| Compound | Space group | Case | Functional | Remark | Work function Φ [eV] |
|---|---|---|---|---|---|
| barium manganese antimonide (BaMn₂Sb₂) | I4/mmm, #139 | (101) surface plane, film thickness 8.4 Å | LDA | not the ground state | 3.39 |